HSE06 run on Bi2PbSn2 (I4/mmm) finished: theoretical band gap = 0.00 eV
mTASK run on cubic perovskite KO3Ta finished: me* = 0.43 m_e [experiment: electron mass = 0.8 m_e (perovskite, density-of-states, Seebeck coefficient)]
HSE06 run on CeMgNi2P2 (P-3m1) finished: ΔHf = -1.05 eV per atom
PET-OMat-S (machine-learned potential) run on Al2CoCuNi (P3m1), under an applied pressure of 3 GPa finished: mean atomic volume = 13.0 A^3/atom